Calculated properties

Calculations on SrNi6P2 (space group #65) with DFT-r2SCAN yield a Ni–P nearest-neighbor distance of 2.17 Å, a shortest Ni–Ni distance of 2.45 Å and a Sr–P nearest-neighbor distance of 3.17 Å.
With DFT-r2SCAN, we obtain for TiAgZn4 (space group #123) a shortest Zn–Zn distance of 2.63 Å, an Ag–Zn nearest-neighbor distance of 2.77 Å and a Ti–Zn nearest-neighbor distance of 2.77 Å.
With DFT-r2SCAN, we obtain for Nb2Mn3Co (space group R-3m) a ⟨V_Bader⟩(Nb) of 15.5 Å³, a ⟨V_Bader⟩(Mn) of 12.9 Å³ and a ⟨V_Bader⟩(Co) of 14.1 Å³.
With DFT-r2SCAN, we obtain for AgBe2Cl6 (space group #15) an Ag atomic magnetic moment μ(Ag) of 0.34 μB.
With DFT-r2SCAN, we obtain for Y2NiIr2 (space group #71) an Im ε_inter at ħω = 3 eV of 14 and an Im ε_inter at ħω = 5 eV of 8.5.
With r²SCAN+SOC, we obtain for W2O3(PO4)2 (space group #62) a r2SCAN gap with SOC of 2.89 eV.
With r²SCAN+rVV10 shifted to the HSE06 gap, we obtain for RbCuMgS2 (space group #67) a long-wavelength index of refraction of 2.04, an ε∞ of 4.17, a real part of the complex refractive index at 589 nm of 2.12, a zero-frequency electronic birefringence Δn(0) of 0.047, a birefringence at a wavelength of 589 nm of 0.058 and an Abbe no. of 19.
With r²SCAN+rVV10, we obtain for the 121Sb Mössbauer spectrum of B2 YSb a Sb isomer shift relative to InSb of 0.45 mm/s and a Sb Mössbauer quadrupole coupling constant e²qQ of 0.00 mm/s.
With r²SCAN+rVV10, we obtain for K2BaBiH (space group #123) an energy spacing of the two uppermost valence bands of 0.00 eV.
Calculations on α-Hg2Te2O7 with DFT-r2SCAN yield a ratio of bulk modulus to shear modulus of 2.45, a longitudinal acoustic velocity of 3.98 km/s, a S-wave velocity VS of 2.05 km/s, a Debye-averaged speed of sound of 2.29 km/s, a characteristic Debye temperature Θ of 286 K and a minimum phonon thermal conductivity of 0.79 W/mK.
With DFT-r2SCAN, we obtain for BaSb2Xe5F22 (space group Fmmm) an energy spacing of the two uppermost valence bands of 0.11 eV.
Calculations on MnSnO(PO4) (space group #2) with r²SCAN+U yield an effective mass of holes in a direction inclined at 22° to [111] of 5.5 m_e, an effective mass of holes in a direction inclined at 9° to [10−1] of 7.2 m_e and a hole effective mass at 10° from the b axis of 36 m_e.
With r²SCAN+U, we obtain for Fr3Ni2F7 (space group I4/mmm) a splitting between the top valence band and the next same-spin band of 0.00 eV.
With DFT-r2SCAN, we obtain for Cs2SrPbF6 (space group #225) an energy spacing of the two uppermost valence bands of 2.12 eV.
With r²SCAN+rVV10 shifted to the HSE06 gap, we obtain for Cs2AsBr5 (space group #107) a long-wavelength index of refraction of 1.96, an ε∞ of 3.83, a real part of the complex refractive index at 589 nm of 2.05, a zero-frequency electronic birefringence Δn(0) of 0.207, a birefringence at a wavelength of 589 nm of 0.271 and an Abbe no. of 13.
Calculations on TaAuZn2 (space group #123) with DFT-r2SCAN yield a mean Bader charge on tantalum atoms of 0.52 e, a mean Bader charge on gold atoms of -0.55 e and a mean Bader charge on zinc atoms of 0.02 e.
Calculations on KCuSe (space group #194) with DFT-r2SCAN yield a principal EFG component Vzz at the K site of -1.64 ×10²¹ V/m², an asymmetry parameter of the electric field gradient at K of 0.00, an absolute value of the nuclear quadrupole coupling constant of potassium of 2.39 MHz, a highest nuclear quadrupole resonance frequency of potassium of 1.20 MHz, a principal EFG component Vzz at the Cu site of 11.6 ×10²¹ V/m² and an asymmetry parameter of the electric field gradient at Cu of 0.00.
With DFT-HSE06, we obtain for RbDyW2O8 (space group P-3m1) (remark: 4f levels left out) a calculated band gap Eg of 6.17 eV.
Calculations on Ba3InZr2O9 (space group #164) with DFT-r2SCAN yield a calculated band gap of the insulating spin channel of 4.88 eV.
Calculations on Cs3MgBr5 (space group #140) with r²SCAN+rVV10 yield a mh (∥ ab) of 3.2 m_e and a hole eff. mass (c direction) of 14 m_e.
With DFT-r2SCAN, we obtain for RhPd2Be3 (space group #123) a Rh 4d electron count per atom (filled states) of 8.3, an occupied Rh 4d band center relative to the Fermi level of -2.88 eV, a Pd 4d electron count per atom (filled states) of 9.2 and an occupied Pd 4d band center relative to the Fermi level of -3.86 eV.
Calculations on wurtzite-stannite Cu2MgSiSe4 with DFT-HSE06 yield a calculated Eg^dir of 2.10 eV and a bandgap calculated with spin–orbit coupling (SOC) of 2.09 eV.
Calculations on Co2Rh5Pt2 (space group #12) with DFT-r2SCAN yield a magnetic moment per atom of 0.86 μB/atom.
Calculations on KLi6UO6 (space group R-3m) with DFT-HSE06 yield a calculated Eg^dir of 4.14 eV.